HfZrGe2As2 (space group No. 99) by HSE06 (remark: without LO-TO splitting) => highest phonon wavenumber at q = 0 (without LO–TO splitting) 235 cm-1
Al2At3 (space group No. 141), in the Tl2At3 lattice by LDA (remark: without LO-TO splitting) => highest phonon wavenumber at q = 0 (without LO–TO splitting) 119 cm-1
Li2SiN2 (space group No. 139) by PET-OMat-S (machine-learned potential) (remark: without LO-TO splitting) => highest phonon wavenumber at q = 0 (without LO–TO splitting) 1236 cm-1
A15 Nb3Au, under biaxial strain of +1% in the (110) plane by HISS (remark: without LO-TO splitting) => highest phonon wavenumber at q = 0 (without LO–TO splitting) 272 cm-1
Y2Sc2CAs2 (space group No. 139) by PBEsol (remark: without LO-TO splitting) => highest phonon wavenumber at q = 0 (without LO–TO splitting) 587 cm-1
Sb4S5 (space group P21), at 1 GPa by r2SCAN+D3(BJ) (remark: without LO-TO splitting) => highest phonon wavenumber at q = 0 (without LO–TO splitting) 357 cm-1
Ba4As2HBr (space group No. 166), under biaxial strain of +1.5% in the (0001) plane by PBEsol (remark: without LO-TO splitting) => highest phonon wavenumber at q = 0 (without LO–TO splitting) 560 cm-1
Ca2O2Cl3 (space group No. 12) by r²SCAN (remark: without LO-TO splitting) => highest phonon wavenumber at q = 0 (without LO–TO splitting) 1159 cm-1
Hf2WAl3 (space group No. 166), ε_[0001] = +1.5%, uniaxial by r²SCAN (remark: without LO-TO splitting) => highest phonon wavenumber at q = 0 (without LO–TO splitting) 497 cm-1
ZrPd2Cd (space group No. 225) by PET-OMAD-S (machine-learned potential) (remark: without LO-TO splitting) => highest phonon wavenumber at q = 0 (without LO–TO splitting) 170 cm-1
RhMn (space group No. 221), in the RhGa lattice by SOGGA11 (remark: without LO-TO splitting) => highest phonon wavenumber at q = 0 (without LO–TO splitting) 210 cm-1
In2S2Se (space group No. 44) by MACE-MPA-0+D3(BJ) (machine-learned potential) (remark: without LO-TO splitting) => highest phonon wavenumber at q = 0 (without LO–TO splitting) 297 cm-1
Cs3SO4Br (space group No. 215) by vdW-DF2 (remark: without LO-TO splitting) => highest phonon wavenumber at q = 0 (without LO–TO splitting) 888 cm-1
ScAsS3 (space group No. 161) by r²SCAN (remark: without LO-TO splitting) => highest phonon wavenumber at q = 0 (without LO–TO splitting) 380 cm-1
Sc2CF2 (space group No. 166), under biaxial strain of +0.75% in the (0001) plane by HSE06+D3 (remark: without LO-TO splitting) => highest phonon wavenumber at q = 0 (without LO–TO splitting) 687 cm-1
Cd3Hg2S2Te3 (space group No. 44) by r²SCAN (remark: without LO-TO splitting) => highest phonon wavenumber at q = 0 (without LO–TO splitting) 251 cm-1
Sc3Sb2Se (space group Immm), -1.2% uniaxial strain along [100] by r²SCAN (remark: without LO-TO splitting) => highest phonon wavenumber at q = 0 (without LO–TO splitting) 241 cm-1
KAlO2 (space group No. 164) by r²SCAN (remark: without LO-TO splitting) => highest phonon wavenumber at q = 0 (without LO–TO splitting) 652 cm-1
SrLaAg2Ga2 (space group No. 164), +2.4% strain along [11-20], no Poisson relaxation by PBEsol (remark: doubtful: it relaxed to a cell whose proportions differ from the given one's by over 8%; without LO-TO splitting) => highest phonon wavenumber at q = 0 (without LO–TO splitting) 158 cm-1
RbScO2 (space group No. 194), under 3 GPa pressure by BEEF-vdW (remark: without LO-TO splitting) => highest phonon wavenumber at q = 0 (without LO–TO splitting) 583 cm-1
CoC2N2S2 (space group No. 12), under 0.5 GPa pressure by rVV10 (remark: doubtful; without LO-TO splitting) => highest phonon wavenumber at q = 0 (without LO–TO splitting) 2115 cm-1
Sb4Se4TeS (space group No. 10), under biaxial strain of -1% in the (001) plane by r2SCAN+D3(BJ) (remark: without LO-TO splitting) => highest phonon wavenumber at q = 0 (without LO–TO splitting) 213 cm-1
MgZn3Se3Te (space group No. 156), under biaxial strain of +0.5% in the (11-20) plane by r²SCAN (remark: without LO-TO splitting) => highest phonon wavenumber at q = 0 (without LO–TO splitting) 303 cm-1
KVCl6 (space group No. 148) by PET-OMAD-S (machine-learned potential) (remark: without LO-TO splitting) => highest phonon wavenumber at q = 0 (without LO–TO splitting) 344 cm-1